Calculations on ZrSi3C2Ge2 (space group Cmm2) with DFT-PBE yield a formation energy of 0.15 eV per atom.
With DFT-r2SCAN, we obtain for Tl6BiSbO6 (space group Cm) (remark: doubtful: it includes the strain energy of another functional's geometry) a formation energy of -0.88 eV per atom.